Computed values

## single W atom adsorbed on Ag(111) at a biaxial strain of −1.5%
DFT (PBEsol) results
remark: the same calculation in r2SCAN+rVV10 missed its lab check on metal adatoms
ΔE_ads from the free atom (negative = exothermic): -2.695 eV

## amorphous InGaZnO4 (cooled at 3 K/ps), In atom (bonded to 5 O; 2.90 Å from the defect) at an O vacancy (charge +2; the missing O was bonded to 1 Ga and 2 Zn; nearest metals Zn at 2.1 Å, Ga at 2.1 Å, Zn at 2.9 Å, In at 2.9 Å and Ga at 3.1 Å)
LAK on r2SCAN geometries results
remark: such values missed their lab check, which had only other elements; a learned potential made the glass; includes a lasting rearrangement of the glass
¹¹⁵In C_Q: 168 MHz

## diamond cubic Si [Fd-3m], Au on Si's site next to interstitial Li, charge -2, C3v symmetry
HSE06 at r2SCAN's lattice results
d(Li–Au) at the defect (64-atom host supercell, 1 k-point): 2.394 Å

## diffusion of the pair of substitutional Nb and a vacancy on Ni sites along the Σ5 (310)[001] symmetric tilt grain boundary in CsCl-type NiAl
DFT (PBEsol) results
remark: not checked against measurements
segregation energy of the defect from the NiAl lattice interior (negative = trapped at the boundary): -2.20 eV

## 4-atom Nb cluster on a free-standing MoS2 monolayer with 1/16 of the top-layer S atoms removed, lowest form found, unreacted with the surface
rev-vdW-DF2 results
remark: the same calculation in r2SCAN+rVV10 missed its lab check; rests on an intact structure that is metastable against reacting with the surface; the flat form isn't level
energy per atom above the bulk-metal reference: 1.86 eV

## the aqueous cleavage of the Si-O bond of SiF3-OSi(CH3)3 (a cluster model of a silylated oxide or low-k film) by water, 3 further explicit waters, in pure water, associative path
PBE0-D3(BJ)/SMD//B3LYP-D4 results
remark: this method missed its lab check; the change with temperature is unreliable
log10 of the pseudo-first-order Eyring rate constant per bond in s⁻¹ at 80 °C in pure water: 4.8
log10 of the pseudo-first-order Eyring rate constant per bond in s⁻¹ at 160 °C in pure water: 4.7

## gaseous CrO2(NMe2)2, name: bis(dimethylamido)dioxochromium
ωB97M-V//ωB97X-D3(BJ) results
remark: not checked against measurements; the double hybrid and the other functionals disagree; spin-contaminated
first vertical ionization energy: 7.85 eV
adiabatic ionization energy (AIE): 7.48 eV

## N on O's site near the interface of amorphous Al2O3 on amorphous InGa3Zn2O8, 2.5 Å into the amorphous InGa3Zn2O8 from interface 1, at a site bonded to 2 Ga + 2 Zn
TASK results
remark: one site in one model; a metastable level in HSE06; the glass itself may hold the carrier; the same calculation in HSE06 missed its lab check
thermodynamic transition level ε(0/-1) relative to the valence band maximum of amorphous InGa3Zn2O8: 0.82 eV